| Compound | Symmetry | Functional | Remark | Bethe–Salpeter S 1s photoabsorption cross section at the lowest-energy peak [Mb] |
|---|---|---|---|---|
| S | P3221, trigonal | the Bethe-Salpeter equation for an X-ray absorption spectrum (on r2SCAN's bands) | - | 0.65 |
| Ga3LaCaS7 | P21, monoclinic | the Bethe-Salpeter equation for an X-ray absorption spectrum (on r2SCAN's bands) | at one of S's 7 sites | 0.24 |
| AlCuGeS4 | I-4, tetragonal | the Bethe-Salpeter equation for an X-ray absorption spectrum (on r2SCAN's bands) | - | 0.21 |
| aphthitalite (K1.5Na0.5SO4) | - | the Bethe-Salpeter equation for an X-ray absorption spectrum (on r2SCAN's bands) | - | 1.35 |